With MACE-MPA-0 (machine-learned potential), we obtain for trigonal Ta3Mo2CrN6 in P3m1 an isotropic shear modulus μ (Hill approximation) of 154.6 GPa, an aggregate Young's modulus Y (VRH) of 406.7 GPa, a C11 of 569.1 GPa, a C12 of 260.0 GPa, a C13 of 244.6 GPa and a C33 of 671.3 GPa.
With WC, we obtain for tetragonal TiCu in P4/nmm (-4.5% equibiaxial strain in (001)) a density of electronic states g(E) within roughly 0.2 eV on either side of the Fermi level of 0.547 states/eV per atom and an average electron speed at the Fermi level of 4.417 10⁵ m/s.
With PET-MAD-S 1.6 (machine-learned potential), we obtain for cubic HgSe2 in Pa-3 a formation energy of -0.10 eV/atom.
With PBEsol, we obtain for ScInN2 in Cm a lattice parameter along the a axis of 14.10 Å, a length of lattice vector b of 3.234 Å, a lattice parameter c of 6.441 Å, a calculated density of 6.544 g cm⁻³, a mean nearest-neighbour (NN) spacing of 2.246 Å and an angle between the a and c axes of the conventional cell of 103.2 deg.